First-principles data

At the PBEsol level, Sc2YGaSiO8 (Cm) shows a ΔHf of -2.9 eV per atom.